Calculated properties

rev-vdW-DF2 gives the band of the bend of OH bonded to Ga (the lower in wavenumber of 2 such; one mode per cell) at the reacting site after the step O-GaMe2* + H2O → O-GaMe(OH)* + CH4 (earlier: GaMe3 binds at O-H and loses Me as CH4) on amorphous InGaZnO4 with 6.9 OH per nm² (1.2 nm² cell) (remark: such values missed their lab check in r2SCAN+rVV10; one small patch, and a learned potential made the glass; the product may have lower forms) a harmonic frequency of 841 cm^-1.